## orthorhombic InGaN$_{2}$(100) [wurtzite (11-20)] on a columbite calcium metaniobate (100) substrate
r2SCAN+rVV10 results
work of separation: 1.18 J/m²
shortest distance across: 2.27 Å
interface dipole: 2.82 eV

## Pm-3m TaIr3(100) on P63/mmc PtSn(10-10)
r2SCAN+rVV10 results
work of separation: 3.16 J/m²
shortest distance across: 2.60 Å
contact potential: 0.500 eV

## monoclinic tantalum diantimonide (10$\bar{1}$) on a cubic LaRh$_{2}$(100) substrate, fit 2
r2SCAN+rVV10 results
work of separation: 2.45 J/m²
shortest distance across: 2.51 Å
contact potential: 0.966 eV

## tetragonal Ga$_{2}$AsP(001) [zincblende (100)] on a NaCl-type lutetium nitride (100) substrate, fit 2
r2SCAN+rVV10 results
work of separation: 1.31 J/m²
shortest distance across: 2.00 Å
interface dipole: 1.58 eV